Simulation summary

DFT-r2SCAN run on amorphous InGaZnO4 of low density (5.24 g/cm³), Zn atom (bonded to 4 O; 2.06 Å from the defect) at an O vacancy (charge 0; the missing O was bonded to 1 Ga and 2 Zn; nearest metals Ga at 1.6 Å, Zn at 1.7 Å, Zn at 2.1 Å, Zn at 2.9 Å and Ga at 3.0 Å) (remark: not checked against measurements; a learned potential made the glass; includes a lasting rearrangement of the glass; with the core hole its sign may differ) finished: Zn 1s XPS binding energy shift (initial-state approximation) referenced to the mean of all Zn sites in the defect-free film = 0.00 eV, initial-state ΔBE(Zn 1s) vs. the same atom without the defect = 0.09 eV